Task: estimate the HSE06 result for the potassium zinc arsenide KZnAs [P-6m2, hexagonal].
Answer: calculated band-gap energy 0.99 eV

Q: What does PBEsol give for Cd$_{2}$SnSiAs$_{4}$ [I-42m, tetragonal] (on the lattice of Cd2SnGeAs4)?
A: The calculated band-gap energy is 0.00 eV.

Q: What does MS2 give for intermetallic YCd$_{2}$ [P6/mmm, hexagonal]?
A: The calculated band-gap energy is 0.00 eV.

Q: What does HSE06 give for BeZnSe2 [R3m] (+3% uniaxial strain along [0001], other dimensions held)?
A: The calculated band-gap energy is 3.11 eV.

Q: What does HSE12s give for intermetallic HfIr$_{2}$Ga [I4/mmm, tetragonal]?
A: The calculated band-gap energy is 0.00 eV.

Q: What does HSE06 give for CuYGeS$_{4}$ [I-4, tetragonal]?
A: The calculated band-gap energy is 2.06 eV.

Task: estimate the TM result for MgLaScCd [F-43m] (+2% uniaxial strain along [100]).
Answer: calculated band-gap energy 0.00 eV

Task: estimate the AM05 result for the scandium aluminum nitride Sc$_{3}$AlN$_{4}$ [C2/m, monoclinic].
Answer: calculated band-gap energy 0.20 eV

Q: What does B3LYP give for the magnesium zinc oxide Mg$_{3}$Zn$_{2}$O$_{5}$ [I4/mmm, tetragonal] (+3.6% shear strain between [001] and [100])?
A: The calculated band-gap energy is 4.42 eV.

Task: estimate the HSE06 result for Ba$_{3}$BPO$_{3}$ [P6$_{3}$/mmc, hexagonal].
Answer: calculated band-gap energy 2.27 eV

Task: estimate the HSE06 result for the mercury zinc telluride Hg$_{3}$Zn$_{2}$Te$_{5}$ [I-4m2, tetragonal] (-1.2% uniaxial strain along [001]).
Answer: calculated band-gap energy 0.69 eV

Q: What does vdW-DF-cx give for intermetallic TiHf$_{2}$Ga [P4/mmm, tetragonal] (on the lattice of TiNb2Ga)?
A: The calculated band-gap energy is 0.00 eV.

Task: estimate the MGGAC result for zinc-blende cadmium telluride.
Answer: calculated band-gap energy 2.06 eV
When it is measured, the band gap is 1.5 eV (sphalerite, at Γ).

Q: What does HSE06 give for MgZn$_{5}$GeO$_{8}$ [Immm, orthorhombic]?
A: The calculated band-gap energy is 3.45 eV.

Q: What does WC give for YAlO3 [P3m1] (-3% biaxial strain in the (0001) plane, other dimensions held)?
A: The calculated band-gap energy is 3.20 eV.

Q: What does mBEEF give for the cesium magnesium antimonide CsMgSb [P4/nmm, tetragonal]?
A: The calculated band-gap energy is 1.24 eV.

Task: estimate the HSEsol result for B2 PdIn.
Answer: calculated band-gap energy 0.00 eV
When it is measured, the band gap is 0 eV (B2, a metal, no gap).

Task: estimate the HSE06 result for In$_{5}$AlP$_{4}$As$_{2}$ [P3m1, trigonal] (on the lattice of Ga5AlP4As2).
Answer: calculated band-gap energy 0.67 eV

Q: What does GW (G0W0@PBEsol) give for LiNbO3-type lithium tantalate (+0.8% biaxial strain in the (10-10) plane)?
A: The calculated band-gap energy is 5.48 eV.
In experiments on unstrained LiTaO3 (R3c), the band gap is 4.7 eV.

Q: What does LDA give for Ca2InGaP2 [P4mm] (at 3 GPa)?
A: The calculated band-gap energy is 0.00 eV.

Task: estimate the HSE03 result for intermetallic La$_{2}$AgCu$_{3}$ [Pmm2, orthorhombic].
Answer: calculated band-gap energy 0.00 eV

Task: estimate the evGW@r2SCAN result for Li2H4O2BrI [Pmm2] (+1% uniaxial strain along [001]).
Answer: calculated band-gap energy 7.15 eV

Task: estimate the HSE06 result for GeSiC$_{2}$ [R3m, rhombohedral] (at 5 GPa).
Answer: calculated band-gap energy 1.07 eV

Task: estimate the SG4 result for Zr4SbC2As [P-6m2].
Answer: calculated band-gap energy 0.00 eV

Q: What does ωB97X give for AgSnCl3 [P1]?
A: The calculated band-gap energy is 8.15 eV.

Task: estimate the LDA result for Sr2RuAgN [P4/mmm].
Answer: calculated band-gap energy 0.00 eV

Q: What does HSE06 give for Mg$_{2}$LaYNi$_{4}$Ga$_{4}$ [C2/m, monoclinic]?
A: The calculated band-gap energy is 0.00 eV.

Q: What does PBEsol give for hafnium monoboride (HfB) [Cmcm, orthorhombic] (on the lattice of NbB)?
A: The calculated band-gap energy is 0.00 eV.
Experimentally, unstrained HfB (cubic, Fm-3m) has a band gap of 0 eV (a metal, no gap).

Task: estimate the r2SCAN+SOC result for ScZrCu4Ga2 [P-6m2].
Answer: calculated band-gap energy 0.00 eV

Task: estimate the HSE06 result for YScIn2N4 [R-3m].
Answer: calculated band-gap energy 2.96 eV

Task: estimate the DD-RSH-CAM result for Au$_{2}$Cl$_{6}$CsRh [R$\bar{3}$].
Answer: calculated band-gap energy 4.03 eV

Q: What does r²SCAN give for Pb2CdSnSe4 [R3m] (+1.6% uniaxial strain along [0001])?
A: The calculated band-gap energy is 0.52 eV.